DFT results

crystal	case	theory	remark	result
amorphous mixed oxide of indium, gallium and zinc in the atomic proportions 3:1:1	In atom (bonded to 5 O; to 6 O without the defect; 2.58 Å from the defect) at an O vacancy holding one H (charge -1; as H on metal; the missing O was bonded to 4 In; nearest metals In at 2.2 Å, In at 2.3 Å, In at 2.5 Å, In at 2.6 Å and Ga at 3.5 Å)	LAK on r2SCAN geometries	such values missed their lab check, which had only other elements; a learned potential made the glass; it may ionize in a larger cell; metals trap two of the electrons, and in HSE06 such forms are almost never as stable as charge +1	quadrupole coupling C_Q of ¹¹⁵In -180 MHz
reaction Ni(EtCp)2* → Ni(EtCp)* + (EtCp)* on Ni/Si-terminated NiSi(111) precovered with 3.9 CH3 per nm²	1.54 nm² cell	harmonic transition-state theory on r2SCAN+rVV10//rev-vdW-DF2	the same calculation in rev-vdW-DF2 missed its lab check on clean surfaces' barriers; a lower path may have been missed; any barrier to entering the layer is left out; DFT didn't follow the whole path; may be too fast, as any rise to the separated fragments isn't counted	log10 of the reaction probability per collision from the gas (300 °C, if the layer doesn't block it) -4.8
surface reaction MoBr4_ad → MoBr3_ad + Br_ad on Si-terminated Mo3Si(110) in the presence of 7.4 coadsorbed Cl per nm²	1.35 nm² cell	rev-vdW-DF2	the layer rearranges into a higher form than its reference, and a lower one may exist	Mo-Br distance in the transition state (breaking bond) 3.93 Å; magnitude of the transition state's imaginary frequency (rigid slab) 13 cm-1; net Bader charge on the adsorbate in the transition state 0.01 e; zero-point correction to the forward barrier 0.00 eV
β-Ga2O3	O-site Cl (Cl_O), charge +1, at a 3-fold site of O, Cs symmetry	RPBE at r2SCAN's lattice	-	bond length Cl-Ga (the shortest at the defect) 2.311 Å